Calculated properties

At the r2SCAN meta-GGA level, Ti3VO8 (Cmmm) shows a volume of 10.2 Å3/atom. According to r2SCAN meta-GGA, NaMgCd3P3 (R3m) has a volume of 22.4 Å3/atom. At the r2SCAN meta-GGA level, ZrNi2Be2Si (P-62m) shows a volume of 12.0 Å3/atom. At the r2SCAN meta-GGA level, Li2NiHfO4 (I-4m2) shows a volume of 9.4 Å3/atom.